Computed values

| Compound | Symmetry | Case | Method | Remark | Surface energy per unit area [J/m2] |
|---|---|---|---|---|---|
| CsCoP | P4/nmm | (001) surface | r2SCAN+rVV10 | - | 0.15 |
| indium mononitride (11-20) surface | - | - | r2SCAN meta-GGA | - | 1.53 |
| hexagonal manganese monoarsenide (10-10) surface | - | - | r2SCAN meta-GGA | - | 0.88 |
| Co(SCN)2 | C2/m | (110) surface | r2SCAN meta-GGA | - | 0.11 |
| Sr2Zn3As2O2 | I4/mmm | (118) surface | r2SCAN meta-GGA | - | 0.82 |
| MnCu2Te3 (101) surface | Imm2 | - | r2SCAN meta-GGA | - | 0.28 |
| Co2NiGe2 | Pmma | (010) surface | r2SCAN meta-GGA | - | 1.74 |
| Zn2Na3SbO6 (131) surface | C2/m | - | r2SCAN meta-GGA | - | 0.82 |
| Cu3AsO4 | I-42m | (112) surface | r2SCAN meta-GGA | - | 0.05 |
| α-dysprosium (20-23) surface | - | - | r2SCAN meta-GGA | perhaps lowered by a distortion | 1.07 |
| ScAs3S6 (11-20) surface | R-3 | - | r2SCAN+rVV10 | - | 0.16 |
| lithium chloride (10-10) surface | P63mc | - | r2SCAN+rVV10 | - | 0.32 |
| Na2Sn2Se5 | Pbca | (021) surface | r2SCAN meta-GGA | - | 0.23 |
| FePSe (100) surface | P21/c | spin-restricted | r2SCAN meta-GGA | - | 0.70 |
| tetragonal PbTiO3 | P4mm | (100) surface | r2SCAN meta-GGA | - | 0.82 |
| AgBTe2 | I-42d | (110) surface | r2SCAN meta-GGA | - | 0.20 |
| Sr3GeBr2 (10-1) surface | C2/m | - | r2SCAN meta-GGA | - | 0.39 |
| Ti2GeSi (11-2) surface | P21/m | - | r2SCAN meta-GGA | - | 1.59 |
| Hf2Te3 (2-1-13) surface | R-3 | - | r2SCAN+rVV10 | - | 0.69 |
| inverse spinel Zn2SnO4 | Imma | (110) surface | r2SCAN+rVV10 | - | 1.40 |
| NbMo4 | R-3m | (10-11) surface | r2SCAN meta-GGA | - | 3.31 |
| Ag2KSbS4 (100) surface | I-42m | - | r2SCAN+rVV10 | - | 0.32 |
| Al4Sb3As (100) surface | P-43m | - | r2SCAN+rVV10 | - | 1.02 |
| La5SbTe4 (110) surface | I4/mmm | - | r2SCAN+rVV10 | - | 0.61 |